Computed values

At the DFT (LDA) level, trigonal Ti₃S₄SeTe (P3m1) (pressurized to 8 GPa) shows an electronic density of states near the Fermi level (within about 0.2 eV) of 0.349 states/eV per atom.
At the hybrid DFT (HSE06) level, ScCo2 (Fd-3m) (on the lattice of UCo2) shows an electronic density of states near the Fermi level (within about 0.2 eV) of 0.317 states/eV per atom, a near-EF spin polarization of -28.88 % and a largest single-site spin moment (m_max) of 1.547 μB.
According to MS-PBEl, TiTaSTe3 (P3m1) has an electronic density of states near the Fermi level (within about 0.2 eV) of 0.607 states/eV per atom.
At the hybrid DFT (HSE06) level, orthorhombic ordered PbHgS₁.₅Te₀.₅ (Pmmm) shows an electronic density of states near the Fermi level (within about 0.2 eV) of 0.154 states/eV per atom.